We ran DFT (PBEsol) on AgBr6Fr2Lu (space group No. 225) (-0.75% uniaxial strain along [110]) and found that its static dielectric constant κ is 10.4.
We ran DFT (r2SCAN) on Li2CdSiSe2STe (space group Cm) (+1.6% biaxial strain in the (001) plane) and found that its static dielectric constant κ is 8.7.